{"compound": "initially bare α-quartz SiO2(0001), closed by siloxane bridges, after replacing 2.8 O per nm² by S", "system": "1.44 nm² cell", "method": "r²SCAN+rVV10", "remark": "from a provisional projection", "mean ICOHP for S-Si pairs where the added S binds to 2 Si [eV]": -7.14, "average S–Si ICOBI of added S atoms coordinated to 2 Si": 0.91}